Computed values

compound & symmetry & system & method & result \\
\hline
Sc4IrNiCu2 & R-3m & Fe substituting for Ni, 1 in 4 & r2SCAN+SOC & average DOS within approximately ±0.4 eV of the Fermi level 0.626 states/eV per atom \\
TiNi12Sb3 & P4/mmm & Au substituting for Ni (site 2 of 5), 4.17% Au & r²SCAN & average DOS within approximately ±0.4 eV of the Fermi level 0.697 states/eV per atom \\
Ga5RhSc & P4/mmm & neutral Ga vacancy defect (12-fold site), simulation box of 28 atoms & HSE06 & average DOS within approximately ±0.4 eV of the Fermi level 0.272 states/eV per atom \\
AlZnBaSi2 & I-4m2 & substitutional Co impurity at the Si site, with 25% cobalt & LDA & average DOS within approximately ±0.4 eV of the Fermi level 0.480 states/eV per atom \\
ZnCu5Mg4 & P4/mmm & neutral Mg on the Zn site, simulation box of 40 atoms & LDA & average DOS within approximately ±0.4 eV of the Fermi level 0.272 states/eV per atom \\
LaRuRhAs2 & I-4m2 & neutral La vacancy, 25-atom cell & HISS & average DOS within approximately ±0.4 eV of the Fermi level 0.330 states/eV per atom \\
full-Heusler SnRu2Zr & - & - & r2SCAN+SOC & average DOS within approximately ±0.4 eV of the Fermi level 0.200 states/eV per atom \\
Ga2RuHf6 & P-62m & - & SCAN+rVV10 & average DOS within approximately ±0.4 eV of the Fermi level 0.931 states/eV per atom \\
Ag4Au7Pd & P-1 & - & r²SCAN & average DOS within approximately ±0.4 eV of the Fermi level 0.261 states/eV per atom \\
Ta2Mo2Se5Te3 & P3m1 & Bi substituting for Te (site 1 of 3), 1 in 9 & LDA & average DOS within approximately ±0.4 eV of the Fermi level 0.445 states/eV per atom; total spin magnetic moment of the cell 0.005 μB; largest atomic spin magnetic moment 0.001 μB \\
TiCr2 & Fd-3m & - & PBEsol & average DOS within approximately ±0.4 eV of the Fermi level 0.655 states/eV per atom \\
Sn2Ru & I4/mcm & substitutional Bi impurity at the Ru site, with 25% bismuth & r²SCAN & average DOS within approximately ±0.4 eV of the Fermi level 0.429 states/eV per atom \\